SiO2 on polar 4H-SiC surfaces, C atom (bonded to 4 Si at 1.79 to 1.86 Å; 2.8 Å from the defect's centre; 1.6 Å into the 4H-SiC from the interface at the Si face (0001) of 4H-SiC) at interstitial H (charge 0; spin moment 1 μB; 1.2 Å into the amorphous SiO2 from the interface at the Si face (0001) of 4H-SiC) in a stack
functional: PBEsol ΔSCF on HSE06 geometries
remark: atoms' shifts narrowly missed their lab check; one small model of the interface
initial-state contribution to the C 1s core-level shift relative to the mean line position inside defect-free 4H-SiC: -0.77 eV
final-state shift ΔE_final(C 1s) vs. the mean line inside defect-free 4H-SiC: 0.10 eV

bare (110)-oriented tantalum surface, C atom (in C6H18HfN3; bonded to 3 H and N; C-N 1.44 Å) of the adsorbed product of the step Hf(NMe2)4 → Hf(NMe2)3* + NMe2*, adsorbed at an areal density of 0.81/nm²
functional: r²SCAN ΔSCF on r²SCAN+rVV10 geometries
remark: not checked against measurements; the product may have lower forms
initial-state part of the C 1s shift (relative to C bonded to 3 H and N in gaseous Hf(NMe2)4, a mean over 8 such atoms, after adding the adsorbate-free surface's work function): 1.45 eV

(0001)-oriented hexagonal La2O3 with a hydroxylated surface carrying 10.0 OH sites per nm², C atom (in CH4AlO; bonded to 3 H and Al) of the adsorbed product of the step O-AlMe2* + H2O → O-AlMe(OH)* + CH4 (earlier: AlMe3 monomer binds at O-H and loses Me as CH4), adsorbed at an areal density of 0.83/nm²
functional: r²SCAN ΔSCF on r²SCAN+rVV10 geometries
remark: not checked against measurements; one of several forms of this termination; the surface is metastable, as it has a lower form; the product may have lower forms
initial-state C 1s binding-energy shift vs. C bound to 3 H and Al in gas-phase trimethylaluminum: -0.74 eV